Computed values

An ordered monolayer of the carboxylic acid C9H18O2 (R-COOH → RCOO* + ½ H2, R = octyl) on bare Cu(111) surface (molecules packed at 4.55 per nm², 1 to a cell) was studied in BEEF-vdW on rev-vdW-DF2 geometries (remark: not checked against measurements), where its average reaction energy per adsorbate (uncoated surface and gas as reference, negative = favourable) equals -0.96 eV and its bare-surface work function Φ_0 equals 4.97 eV.